When pyrochlore Y2Ge2O7 (Fd-3m) (+2.4% uniaxial strain along [111]) is calculated with HSE06@PBE, the computed energy gap is 4.9 eV.